Computed values

Mn2FePtNi2 in P4mm / PBEsol+DMFT / maximum dynamically screened moment of a d shell in the paramagnetic state: 3.616 Bohr magnetons / maximum instantaneous local moment of a d shell: 3.762 Bohr magnetons
Ce1 Co1 Ru1 in Imma, No. 74 / PET-OMat-S (machine-learned potential) / lowest optical-branch frequency at the BZ center (negative for an imaginary mode): 27.32 cm^-1
auric chloride in P21/c, No. 14 / rMS-RPBEl / strong-absorption edge at α = 10 × 10⁴ cm⁻¹: 1.977 eV / optical reflectivity at a wavelength of 589 nm: 27.04 % / index of refraction n for 589 nm light: 2.941 / optical constant k at λ = 589 nm: 0.770 / index of refraction n for 193 nm light: 1.673 / optical constant k at λ = 193 nm: 0.497
Al1 Ru1 Se6 Sr2 in Fm-3m, No. 225 / MS2 / magnetic moment per atom: 0.25 Bohr magnetons per atom
C7H5Bi in Pc, No. 7 / r2SCAN+D3(BJ) / mh* (harmonic average over directions): 0.580 m₀
In1 Pa1 Ru2 in Fm-3m, No. 225, (001) plane strained biaxially by -0.8% / rVV10 (remark: doubtful: the average over energy may be far from the value at the Fermi level itself, and can even change the other way) / density of states within about 0.2 eV of the Fermi energy: 0.804 states/eV per atom / avg. Fermi velocity vF: 1.630 10⁵ m/s
Cd3 Hg2 Se4 Te1 in Imm2, No. 44, (100) plane strained biaxially by +1% / r2SCAN / d_max from Cd to its first coordination shell: 2.817 Å / ε⊥ (normal to the (100) plane): -0.975 %
Ge2 Sr1 Te3 in P-3m1, No. 164 / PET-OMat-S (machine-learned potential) / V/N: 30.9 Å³/atom
Mo5 Ti3 in Cmmm, No. 65 / OFR2 / density of states within about 0.2 eV of the Fermi energy: 1.366 states/eV per atom
Ga2 Ge1 Ni12 Ta1 in I4/mmm, No. 139, (001) plane strained biaxially by -1.5% / PET-MAD-S 1.6 (machine-learned potential) / V/N: 11.1 Å³/atom
Al1 Cu1 Mg2 Te4 in I-42m, No. 121 / HSE06 / computed direct gap Eg,dir: 2.518 eV / mh* (harmonic average over directions): 0.569 m₀
Cr1 Fe4 V1 in F-43m, No. 216 / PBEsol (remark: doubtful) / C44: 150.3 GPa / maximum local spin moment: 1.928 Bohr magnetons / Poisson's ratio (Voigt–Reuss–Hill average): 0.224 / longitudinal wave speed cL in a polycrystal: 6.881 km s⁻¹ / transverse elastic wave velocity in the polycrystal: 4.106 km s⁻¹ / Debye characteristic temperature from elastic data: 605.5 K